First-principles data

Pca2_1 ZrO$_{2}$ (001) slab in vacuum (6 cation layers), polar axis c, with 2 HCl taken up on each face per 27 Å² cell, faces named by its polarization as cut by LDA on r²SCAN+rVV10 geometries (remark: not checked against measurements; the film left that phase as it relaxed, and what it became depends on the search) → excess energy per surface area (mean of both faces, relative to the crystal and free HCl at 0 K) -0.491 J/m², energy relative to the bulk monoclinic (P21/c) phase and free HCl at 0 K -96.3 meV per cation
reaction Ru(Me-amd)2(CO)* → Ru(Me-amd)(CO)* + Me-amd* on Ru(10-15), Me-amd: N,N'-dimethylacetamidinate by optB88-vdW//rev-vdW-DF2 (remark: the same calculation in rev-vdW-DF2 missed its lab check; the barrier may be too low, as DFT didn't follow the whole path) → activation barrier from the adsorbed reactant 0.01 eV
the gas-phase dissociation SeO2 → SeO + O by PBE0-D3(BJ)//ωB97X-D3(BJ) (remark: not checked against measurements) → bond dissociation energy at 0 K 3.89 eV
product complex of the gas-phase reaction WF6 + Si(OH)2(OSiH3)2 → W(OSi(OH)(OSiH3)2)F5 + HF, singlet; second reactant: a molecular model of a geminal silanol; surface modeled: silica by r²SCAN-D4//ωB97X-D3(BJ) (remark: not checked against measurements) → enthalpy at 298 K relative to the separated reactants -42.5 kJ/mol
InGaZnO$_{4}$ in the amorphous state, Ga atom (bonded to 5 O; 3.59 Å from the defect) at an O vacancy holding two H (charge +2; as one H on metal and a hydroxyl; the missing O was bonded to 1 Ga and 3 Zn; nearest metals Zn at 1.8 Å, Zn at 1.9 Å, Zn at 2.7 Å, Ga at 3.1 Å and In at 3.4 Å) by LAK on r²SCAN geometries (remark: such values missed their lab check; a learned potential made the glass) → quadrupole coupling C_Q of ⁷¹Ga 23.0 MHz
W(110) whose terrace holds 3.5 Cl atoms per nm², etch step *WO + *Cl → WOCl(g) (the W is an adatom, and takes Cl from the terrace), 1.13 nm² cell by transition-state theory on r²SCAN+rVV10 (remark: not checked against measurements; the products lie above the transition state) → log10 of the rate constant of crossing the barrier in s⁻¹ (25 °C) 3.3, log10 of the rate constant of crossing the barrier in s⁻¹ (250 °C) 7.4, log10 of the rate constant of crossing the barrier in s⁻¹ (600 °C) 9.6
dissociative electron attachment to gas-phase RuF6 yielding F⁻ and RuF5 by B2GP-PLYP-D3(BJ)//ωB97X-D3(BJ) (remark: not checked against measurements) → thermochemical threshold energy at 0 K -1.41 eV
amorphous In-Ga oxide (In:Ga = 1:2), Ga atom (bonded to 5 O; to 6 O without the defect; 3.65 Å from the defect) at interstitial H (charge -1; as a hydroxyl; nearest metals In at 2.6 Å, In at 2.7 Å, Ga at 2.9 Å, Ga at 3.0 Å and Ga at 3.2 Å) by r²SCAN (remark: not checked against measurements; a learned potential made the glass; metals trap two of the electrons, and in HSE06 such forms are almost never as stable as charge +1; includes a lasting rearrangement of the glass; without the cell's charged background, about 0.2 eV higher per unit of positive charge; with the core hole its sign may differ) → initial-state Ga 1s binding-energy shift (relative to its element's mean in the defect-free film) -0.34 eV, initial-state Ga 1s binding-energy shift (relative to the same atom without the defect) 0.06 eV